DFT results

* raspite-type lead tungstate, uniaxially strained by +1% along [100], zero transverse strain: DFT (PBE) (remark: doubtful) average electron effective mass 1.63 m0